Calculated properties

When SrCa4(PO4)3F (space group P21/m) is calculated with r²SCAN, the volumetric mass density is 3.41 g/cm3, the energy above the lowest-energy combination of other phases is 3 meV/atom and the cohesive energy per atom is 5.89 eV atom⁻¹. When BaSr2Ti2O7 (space group I4/mmm) is calculated with HSE, the theoretical band gap is 3.35 eV. When K₂HgSnSe₄ (space group I-42m, no. 121) is calculated with r²SCAN, the K_0 is 23 GPa. When the (001) surface plane of Ti₃Ru (space group Immm, no. 71) is calculated with r²SCAN, the specific surface energy is 2.48 J/m². We ran r2SCAN+rVV10 on AgBiBr₄ (space group P2/m, no. 10) and found that its total magnetic moment per atom is 0.00 Bohr magnetons per atom. We ran r2SCAN+rVV10 on BeCdSn₂P₄ (space group I-4, no. 82) and found that its modulus of rigidity (G) is 41 GPa and its tensile modulus is 104 GPa. When the (10-14) surface of BaSrAuN (space group R3m) is calculated with r²SCAN, the specific surface energy is 0.37 J/m². We ran r2SCAN+U on monoclinic Ba₂CoSi₂O₇ and found that its total magnetic moment per atom is 0.00 Bohr magnetons per atom. When In₂AlP₃ (space group Imm2, no. 44) is calculated with HSE, the theoretical E_g (direct) is 2.12 eV. When TiSe (space group Pnma) is calculated with r²SCAN, the K_0 is 107 GPa. We ran r2SCAN+U on Ti₃O(PO₄)₃ (space group P2₁/m, no. 11) and found that its average volume per atom is 13.1 Å³ per atom. We ran r²SCAN on KMgP (space group P6₃/mmc, no. 194) and found that its K_0 is 31 GPa. When NiPdSi₂ (space group Pmc2₁, no. 26) is calculated with r²SCAN, the modulus of rigidity (G) is 77 GPa and the tensile modulus is 202 GPa. When CsCl-type CoBe is calculated with revTPSS, the theoretical band gap is 0.00 eV. Measurements on SnB4O7 (Pmn21) find a density of 4.44 g/cm³ (β, calculated from X-ray cell). When β-tin tetraborate is calculated with r²SCAN, the volumetric mass density is 4.44 g/cm3, the energy above the lowest-energy combination of other phases is -1 meV/atom and the cohesive energy per atom is 6.36 eV atom⁻¹. We ran r²SCAN on LiCaPaF8 (space group Pmmm) and found that its volumetric mass density is 4.69 g/cm3, its energy above the lowest-energy combination of other phases is 53 meV/atom and its cohesive energy per atom is 5.45 eV atom⁻¹.